HSE06 run on HgLi2Se2 (space group C2/m, No. 12) finished: computed band-gap energy = 2.52 eV
DD-r²SCANH with spin-orbit coupling run on UCaO4 (space group R-3m, No. 166) finished: computed band-gap energy = 3.91 eV
HSE06 run on CaTlSbTe3 (space group C2/m, No. 12) finished: computed band-gap energy = 0.95 eV
HSE06 run on GaScS3 (space group Pmn2_1, No. 31) finished: computed band-gap energy = 2.66 eV
r²SCAN+rVV10 run on NbBS (space group P-3m1, No. 164) finished: computed band-gap energy = 0.00 eV
HSE06+D3 run on TlSbI4 (space group P2_1, No. 4) finished: computed band-gap energy = 2.20 eV
r2SCAN run on KBaPt2P2 (space group P-3m1) finished: computed band-gap energy = 0.00 eV
HSE06 run on InBiS2Cl2 (space group P2_1/m, No. 11) finished: computed band-gap energy = 2.72 eV
HSE06 run on BaCuSi2As3 (space group P21/m) finished: computed band-gap energy = 0.98 eV
HSE06 run on BaPb2F6 (space group P-3m1) finished: computed band-gap energy = 6.06 eV
HSE06 run on RbSe (space group P-62m, No. 189) finished: computed band-gap energy = 1.87 eV
GW (G0W0@r²SCAN) run on CdK2O2 (space group Pbcn, No. 60) finished: computed band-gap energy = 3.27 eV